DFT results

Q: What does DFT (PBEsol) give for a neutral carbon vacancy (VC) in C1 Ge7 (#156) (C-rich environment, 32 atoms per supercell)?
A: The formation energy is -2.19 eV.

Q: What does LAK give for a neutral tin vacancy (VSn) (next to 3 S and 3 Te) in S1 Sn3 Te2 (#164) (24-atom supercell, referenced to the pure elements) (remark: doubtful: it includes the strain energy of another functional's geometry)?
A: The formation energy is -0.70 eV.

Q: What does DFT-LDA give for a neutral selenium vacancy (VSe) in Al1 Li1 Se2 (#166) (28-atom supercell, referenced to the pure elements)?
A: The formation energy is 3.44 eV.

Q: What does DFT (PBEsol) give for a neutral single vacancy (VAl) (site 1 of 2) in dhcp Al (#194) (48-atom supercell, referenced to the pure elements) (remark: doubtful)?
A: The formation energy is 0.64 eV.

Task: estimate the SevenNet-0 (machine-learned potential) result for a neutral nitrogen vacancy (VN) (site 2 of 3) in N5 Nb4 Ta1 (#187) (40-atom supercell, referenced to the pure elements).
Answer: formation energy 3.28 eV

Task: estimate the MACE-MPA-0 (machine-learned potential) result for a neutral silver antisite on the indium site (AgIn) in Cu3Au-type Ag<sub>3</sub>In (In-rich environment, 32 atoms per supercell).
Answer: formation energy 0.17 eV

Task: estimate the r²SCAN+rVV10 result for a neutral tellurium vacancy (VTe) (next to 3 Ge and 3 Sc) in Ge2 Sc2 Te5 (#164) (36-atom supercell, referenced to the pure elements).
Answer: formation energy 2.64 eV

Task: estimate the DFT (PBEsol) result for a neutral silicon vacancy (VSi) (site 5 of 5) in Ge6 Si5 Sn1 (#6) (24-atom supercell, referenced to the pure elements) (remark: doubtful: it includes the strain energy of another functional's geometry).
Answer: formation energy 2.30 eV

Task: estimate the DFT (PBEsol) result for a neutral Sn vacancy in HfSnO4 (Cmmm) (under +3% of biaxial strain in the (001) plane ({001} on the underlying tetragonal axes), 24-atom cell, from the pure elements).
Answer: formation energy 11.92 eV

Task: estimate the DFT (PBEsol) result for neutral hydrogen at an interstitial site (H<sub>i</sub>) in tetragonal WO<sub>3</sub> (#130) (W-rich environment, 32 atoms per supercell).
Answer: formation energy -0.63 eV

Task: estimate the DFT (PBEsol) result for neutral interstitial phosphorus (P<sub>i</sub>) in As3 Ga7 P4 (#146) (42-atom supercell, referenced to the pure elements).
Answer: formation energy 3.25 eV

Q: What does PBE+D3 give for a neutral silver vacancy (VAg) in Ag1 Cu1 Mg2 Sb2 (#160) (24-atom supercell, referenced to the pure elements) (remark: doubtful: it includes the strain energy of another functional's geometry)?
A: The formation energy is 0.10 eV.

Task: estimate the DFT (PBE) result for a neutral silicon antisite on the carbon site (SiC) (site 3 of 6) in C6 Si5 Ti1 (#156) (48-atom supercell, referenced to the pure elements) (remark: doubtful: it includes the strain energy of another functional's geometry).
Answer: formation energy 1.37 eV

Task: estimate the PBE+D3(BJ) result for a neutral selenium antisite on the tellurium site (SeTe) in Hf2 S1 Se2 Te1 (#156) (24-atom supercell, referenced to the pure elements).
Answer: formation energy -0.79 eV

Q: What does SevenNet-0 (machine-learned potential) give for a neutral molybdenum vacancy (VMo) (site 1 of 2) in Mo1 N1 (#194) (Mo-rich environment, 32 atoms per supercell)?
A: The formation energy is 0.93 eV.

Task: estimate the r2SCAN meta-GGA result for neutral interstitial tellurium (Te<sub>i</sub>) in Ga4 S2 Se1 Te1 (#156) (32-atom supercell, referenced to the pure elements) (remark: doubtful: it includes the strain energy of another functional's geometry).
Answer: formation energy 2.54 eV

Q: What does DFT (PBEsol) give for a neutral Fe-on-Bi antisite in rhombohedral BiFeO3 (R3c) (30-atom cell, from the pure elements) (remark: doubtful: it includes the strain energy of another functional's geometry)?
A: The formation energy is 1.83 eV.

Task: estimate the DFT (PBE) result for a neutral selenium antisite on the palladium site (SePd) in Pd1 Pt1 Se2 Te2 (#6) (24-atom supercell, referenced to the pure elements) (remark: doubtful: it includes the strain energy of another functional's geometry).
Answer: formation energy 1.31 eV

Task: estimate the PET-OMat-S (machine-learned potential) result for a neutral copper vacancy (VCu) in a sheet of Al2 Cu1 S4 (28-atom supercell, referenced to the pure elements).
Answer: formation energy 0.01 eV

Task: estimate the PET-OMat-S (machine-learned potential) result for a neutral germanium antisite on the selenium site (GeSe) in Ge2 S1 Se1 (#160) (28-atom supercell, referenced to the pure elements).
Answer: formation energy 1.53 eV

Task: estimate the MACE-MPA-0 (machine-learned potential) result for a neutral Mo vacancy (next to 1 Ge and 9 Si) in Mo3GeSi5 (Fmm2) (27-atom cell, from the pure elements).
Answer: formation energy 3.12 eV

Task: estimate the DFT-LDA result for a neutral Li vacancy in LiF (Fm-3m) (54-atom cell, Li-rich) (remark: doubtful: it includes the strain energy of another functional's geometry).
Answer: formation energy 7.09 eV

Task: estimate the DFT (PBEsol) result for neutral hydrogen at an interstitial site (H<sub>i</sub>) in C3 Ta2 Ti1 (#71) (30-atom supercell, referenced to the pure elements).
Answer: formation energy 1.69 eV

Q: What does DFT (PBEsol) give for a neutral copper vacancy (VCu) in Al1 Cl4 Cu1 (#112) (24-atom supercell, referenced to the pure elements)?
A: The formation energy is 0.54 eV.